With G0W0@ωB97X-D3(BJ)//ωB97X-D3(BJ), we obtain for gaseous SiF2(OiPr) (name: difluoro(isopropoxo)silicon) (remark: not checked against measurements) a binding energy of the occupied level numbered 13 from the HOMO, degenerate sets counted once of 16.3 eV, a binding energy of the occupied level numbered 14 from the HOMO, degenerate sets counted once of 16.3 eV, a binding energy of the occupied level numbered 15 from the HOMO, degenerate sets counted once of 16.8 eV, a binding energy of the occupied level numbered 16 from the HOMO, degenerate sets counted once of 17.6 eV, a binding energy of the occupied level numbered 17 from the HOMO, degenerate sets counted once of 17.8 eV and a binding energy of the occupied level numbered 18 from the HOMO, degenerate sets counted once of 19.2 eV.
With G0W0@ωB97X-D3(BJ)//ωB97X-D3(BJ), we obtain for gaseous Rh(Me-amd)(CO)2 (name: dicarbonyl(N,N'-dimethylacetamidinato)rhodium) (remark: not checked against measurements) a binding energy of the occupied level numbered 13 from the HOMO, degenerate sets counted once of 15.5 eV, a binding energy of the occupied level numbered 14 from the HOMO, degenerate sets counted once of 15.6 eV, a binding energy of the occupied level numbered 15 from the HOMO, degenerate sets counted once of 15.8 eV, a binding energy of the occupied level numbered 16 from the HOMO, degenerate sets counted once of 15.9 eV, a binding energy of the occupied level numbered 17 from the HOMO, degenerate sets counted once of 16.4 eV and a binding energy of the occupied level numbered 18 from the HOMO, degenerate sets counted once of 16.5 eV.
Calculations on gaseous LaCl2(NEt2) (name: dichloro(diethylamido)lanthanum) with G0W0@ωB97X-D3(BJ)//ωB97X-D3(BJ) (remark: not checked against measurements) yield a binding energy of the occupied level numbered 13 from the HOMO, degenerate sets counted once of 15.9 eV, a binding energy of the occupied level numbered 14 from the HOMO, degenerate sets counted once of 16.3 eV, a binding energy of the occupied level numbered 15 from the HOMO, degenerate sets counted once of 19.0 eV, a binding energy of the occupied level numbered 16 from the HOMO, degenerate sets counted once of 20.9 eV, a binding energy of the occupied level numbered 17 from the HOMO, degenerate sets counted once of 22.6 eV and a binding energy of the occupied level numbered 18 from the HOMO, degenerate sets counted once of 22.9 eV.
Calculations on gaseous Ir(MeCp)(C2H4) (name: (ethylene)(methylcyclopentadienyl)iridium) with G0W0@ωB97X-D3(BJ)//ωB97X-D3(BJ) (remark: not checked against measurements) yield a binding energy of the occupied level numbered 13 from the HOMO, degenerate sets counted once of 14.9 eV, a binding energy of the occupied level numbered 14 from the HOMO, degenerate sets counted once of 17.1 eV, a binding energy of the occupied level numbered 15 from the HOMO, degenerate sets counted once of 18.2 eV, a binding energy of the occupied level numbered 16 from the HOMO, degenerate sets counted once of 18.6 eV, a binding energy of the occupied level numbered 17 from the HOMO, degenerate sets counted once of 21.6 eV and a binding energy of the occupied level numbered 18 from the HOMO, degenerate sets counted once of 23.1 eV.
Calculations on gaseous Pd(NH2)(acac) (name: (acetylacetonato)(amido)palladium) with G0W0@ωB97X-D3(BJ)//ωB97X-D3(BJ) (remark: not checked against measurements) yield a binding energy of the occupied level numbered 13 from the HOMO, degenerate sets counted once of 15.2 eV, a binding energy of the occupied level numbered 14 from the HOMO, degenerate sets counted once of 15.5 eV, a binding energy of the occupied level numbered 15 from the HOMO, degenerate sets counted once of 16.3 eV, a binding energy of the occupied level numbered 16 from the HOMO, degenerate sets counted once of 16.7 eV, a binding energy of the occupied level numbered 17 from the HOMO, degenerate sets counted once of 17.7 eV and a binding energy of the occupied level numbered 18 from the HOMO, degenerate sets counted once of 19.4 eV.
With G0W0@ωB97X-D3(BJ)//ωB97X-D3(BJ), we obtain for gaseous CoHCl2 (name: dichlorohydridocobalt) (remark: not checked against measurements) a binding energy of the occupied level numbered 13 from the HOMO, degenerate sets counted once of 14.5 eV, a binding energy of the occupied level numbered 14 from the HOMO, degenerate sets counted once of 14.8 eV, a binding energy of the occupied level numbered 15 from the HOMO, degenerate sets counted once of 14.8 eV, a binding energy of the occupied level numbered 16 from the HOMO, degenerate sets counted once of 14.8 eV, a binding energy of the occupied level numbered 17 from the HOMO, degenerate sets counted once of 15.2 eV and a binding energy of the occupied level numbered 18 from the HOMO, degenerate sets counted once of 24.8 eV.
Calculations on gaseous RuMeCl2 (name: dichloro(methyl)ruthenium) with G0W0@ωB97X-D3(BJ)//ωB97X-D3(BJ) (remark: not checked against measurements) yield a binding energy of the occupied level numbered 13 from the HOMO, degenerate sets counted once of 13.6 eV, a binding energy of the occupied level numbered 14 from the HOMO, degenerate sets counted once of 13.8 eV, a binding energy of the occupied level numbered 15 from the HOMO, degenerate sets counted once of 14.6 eV, a binding energy of the occupied level numbered 16 from the HOMO, degenerate sets counted once of 15.1 eV, a binding energy of the occupied level numbered 17 from the HOMO, degenerate sets counted once of 15.1 eV and a binding energy of the occupied level numbered 18 from the HOMO, degenerate sets counted once of 15.3 eV.
With G0W0@ωB97X-D3(BJ)//ωB97X-D3(BJ), we obtain for gaseous Ru(CO)3(N2) (name: tricarbonyl(dinitrogen)ruthenium) (remark: not checked against measurements) a binding energy of the occupied level numbered 13 from the HOMO, degenerate sets counted once of 34.6 eV and a binding energy of the occupied level numbered 14 from the HOMO, degenerate sets counted once of 35.5 eV.
With G0W0@ωB97X-D3(BJ)//ωB97X-D3(BJ), we obtain for gaseous CFClI (name: chlorofluoroiodomethyl radical) (remark: not checked against measurements) a binding energy of the occupied level numbered 13 from the HOMO, degenerate sets counted once of 23.0 eV, a binding energy of the occupied level numbered 14 from the HOMO, degenerate sets counted once of 23.3 eV, a binding energy of the occupied level numbered 15 from the HOMO, degenerate sets counted once of 27.4 eV and a binding energy of the occupied level numbered 16 from the HOMO, degenerate sets counted once of 39.0 eV.
With G0W0@ωB97X-D3(BJ)//ωB97X-D3(BJ), we obtain for gaseous RhMeF (name: fluoro(methyl)rhodium) (remark: not checked against measurements) a binding energy of the occupied level numbered 13 from the HOMO, degenerate sets counted once of 14.8 eV, a binding energy of the occupied level numbered 14 from the HOMO, degenerate sets counted once of 14.9 eV, a binding energy of the occupied level numbered 15 from the HOMO, degenerate sets counted once of 22.5 eV and a binding energy of the occupied level numbered 16 from the HOMO, degenerate sets counted once of 33.4 eV.
With G0W0@ωB97X-D3(BJ)//ωB97X-D3(BJ), we obtain for gaseous WF2Cl2 (name: dichlorodifluorotungsten) (remark: not checked against measurements) a binding energy of the occupied level numbered 13 from the HOMO, degenerate sets counted once of 17.0 eV, a binding energy of the occupied level numbered 14 from the HOMO, degenerate sets counted once of 25.2 eV and a binding energy of the occupied level numbered 15 from the HOMO, degenerate sets counted once of 36.7 eV.
With G0W0@ωB97X-D3(BJ)//ωB97X-D3(BJ), we obtain for gaseous SO2Cl (name: chlorodioxosulfur) (remark: not checked against measurements) a binding energy of the occupied level numbered 13 from the HOMO, degenerate sets counted once of 17.9 eV, a binding energy of the occupied level numbered 14 from the HOMO, degenerate sets counted once of 20.7 eV, a binding energy of the occupied level numbered 15 from the HOMO, degenerate sets counted once of 21.4 eV, a binding energy of the occupied level numbered 16 from the HOMO, degenerate sets counted once of 27.0 eV, a binding energy of the occupied level numbered 17 from the HOMO, degenerate sets counted once of 32.7 eV and a binding energy of the occupied level numbered 18 from the HOMO, degenerate sets counted once of 35.3 eV.
Calculations on gaseous SiMe2(OEt) (name: ethoxodimethylsilicon) with G0W0@ωB97X-D3(BJ)//ωB97X-D3(BJ) (remark: not checked against measurements) yield a binding energy of the occupied level numbered 13 from the HOMO, degenerate sets counted once of 14.7 eV, a binding energy of the occupied level numbered 14 from the HOMO, degenerate sets counted once of 16.2 eV, a binding energy of the occupied level numbered 15 from the HOMO, degenerate sets counted once of 17.3 eV, a binding energy of the occupied level numbered 16 from the HOMO, degenerate sets counted once of 20.5 eV, a binding energy of the occupied level numbered 17 from the HOMO, degenerate sets counted once of 22.2 eV and a binding energy of the occupied level numbered 18 from the HOMO, degenerate sets counted once of 22.7 eV.
Calculations on gaseous HfCl4(NHMe2) (name: tetrachloro(dimethylamine)hafnium) with G0W0@ωB97X-D3(BJ)//ωB97X-D3(BJ) (remark: not checked against measurements) yield a binding energy of the occupied level numbered 13 from the HOMO, degenerate sets counted once of 17.1 eV, a binding energy of the occupied level numbered 14 from the HOMO, degenerate sets counted once of 18.2 eV, a binding energy of the occupied level numbered 15 from the HOMO, degenerate sets counted once of 22.4 eV, a binding energy of the occupied level numbered 16 from the HOMO, degenerate sets counted once of 24.1 eV, a binding energy of the occupied level numbered 17 from the HOMO, degenerate sets counted once of 24.1 eV and a binding energy of the occupied level numbered 18 from the HOMO, degenerate sets counted once of 24.5 eV.
Calculations on gaseous AsH2(OtBu) (name: (tert-butoxy)arsine) with G0W0@ωB97X-D3(BJ)//ωB97X-D3(BJ) yield a binding energy of the occupied level numbered 13 from the HOMO, degenerate sets counted once of 18.1 eV.
With G0W0@ωB97X-D3(BJ)//ωB97X-D3(BJ), we obtain for gaseous SiMe2(OEt)2 (name: diethoxydimethylsilane) a binding energy of the occupied level numbered 13 from the HOMO, degenerate sets counted once of 16.3 eV, a binding energy of the occupied level numbered 14 from the HOMO, degenerate sets counted once of 16.6 eV and a binding energy of the occupied level numbered 15 from the HOMO, degenerate sets counted once of 17.5 eV.
Calculations on gaseous LaCl2(NHMe) (name: dichloro(methylamido)lanthanum) with G0W0@ωB97X-D3(BJ)//ωB97X-D3(BJ) (remark: not checked against measurements) yield a binding energy of the occupied level numbered 13 from the HOMO, degenerate sets counted once of 25.5 eV, a binding energy of the occupied level numbered 14 from the HOMO, degenerate sets counted once of 26.5 eV, a binding energy of the occupied level numbered 15 from the HOMO, degenerate sets counted once of 26.8 eV and a binding energy of the occupied level numbered 16 from the HOMO, degenerate sets counted once of 27.6 eV.
Calculations on gaseous RuClBr2 (name: dibromochlororuthenium) with G0W0@ωB97X-D3(BJ)//ωB97X-D3(BJ) (remark: not checked against measurements) yield a binding energy of the occupied level numbered 13 from the HOMO, degenerate sets counted once of 12.9 eV, a binding energy of the occupied level numbered 14 from the HOMO, degenerate sets counted once of 13.1 eV, a binding energy of the occupied level numbered 15 from the HOMO, degenerate sets counted once of 13.2 eV, a binding energy of the occupied level numbered 16 from the HOMO, degenerate sets counted once of 13.6 eV, a binding energy of the occupied level numbered 17 from the HOMO, degenerate sets counted once of 13.7 eV and a binding energy of the occupied level numbered 18 from the HOMO, degenerate sets counted once of 13.9 eV.
With G0W0@ωB97X-D3(BJ)//ωB97X-D3(BJ), we obtain for gaseous Mo(PhEt)(CO)2 (name: dicarbonyl(ethylbenzene)molybdenum) (remark: not checked against measurements) a binding energy of the occupied level numbered 13 from the HOMO, degenerate sets counted once of 15.3 eV, a binding energy of the occupied level numbered 14 from the HOMO, degenerate sets counted once of 16.1 eV, a binding energy of the occupied level numbered 15 from the HOMO, degenerate sets counted once of 17.6 eV, a binding energy of the occupied level numbered 16 from the HOMO, degenerate sets counted once of 17.6 eV, a binding energy of the occupied level numbered 17 from the HOMO, degenerate sets counted once of 19.4 eV and a binding energy of the occupied level numbered 18 from the HOMO, degenerate sets counted once of 20.2 eV.
Calculations on gaseous Mo(PhEt)2 (name: bis(ethylbenzene)molybdenum) with G0W0@ωB97X-D3(BJ)//ωB97X-D3(BJ) (remark: not checked against measurements) yield a binding energy of the occupied level numbered 13 from the HOMO, degenerate sets counted once of 13.6 eV, a binding energy of the occupied level numbered 14 from the HOMO, degenerate sets counted once of 14.2 eV, a binding energy of the occupied level numbered 15 from the HOMO, degenerate sets counted once of 14.6 eV, a binding energy of the occupied level numbered 16 from the HOMO, degenerate sets counted once of 15.5 eV, a binding energy of the occupied level numbered 17 from the HOMO, degenerate sets counted once of 16.9 eV and a binding energy of the occupied level numbered 18 from the HOMO, degenerate sets counted once of 18.7 eV.
Calculations on gaseous Cr(CO)5(CNMe) (name: pentacarbonyl(methyl isocyanide)chromium) with G0W0@ωB97X-D3(BJ)//ωB97X-D3(BJ) (remark: not checked against measurements) yield a binding energy of the occupied level numbered 13 from the HOMO, degenerate sets counted once of 19.2 eV, a binding energy of the occupied level numbered 14 from the HOMO, degenerate sets counted once of 25.4 eV, a binding energy of the occupied level numbered 15 from the HOMO, degenerate sets counted once of 30.2 eV and a binding energy of the occupied level numbered 16 from the HOMO, degenerate sets counted once of 34.2 eV.
Calculations on gaseous CoCl2(OH) (name: dichloro(hydroxo)cobalt) with G0W0@ωB97X-D3(BJ)//ωB97X-D3(BJ) (remark: not checked against measurements) yield a binding energy of the occupied level numbered 13 from the HOMO, degenerate sets counted once of 13.6 eV, a binding energy of the occupied level numbered 14 from the HOMO, degenerate sets counted once of 13.9 eV, a binding energy of the occupied level numbered 15 from the HOMO, degenerate sets counted once of 14.0 eV, a binding energy of the occupied level numbered 16 from the HOMO, degenerate sets counted once of 15.2 eV, a binding energy of the occupied level numbered 17 from the HOMO, degenerate sets counted once of 16.2 eV and a binding energy of the occupied level numbered 18 from the HOMO, degenerate sets counted once of 16.3 eV.